DFT results

We ran HISS on ordered AlSb0.4As0.6 [Cm] and found that its theoretical band gap is 1.82 eV.